First-principles data

With r2SCAN+rVV10, we obtain for initially bare Ta(110), after adsorbing 4.3 O per nm² (0.92 nm² cell) (remark: from a provisional projection) a mean O-Ta ICOHP (added O bonded to 3 Ta) of -4.86 eV and a mean O-Ta bond order ICOBI (added O bonded to 3 Ta) of 0.60.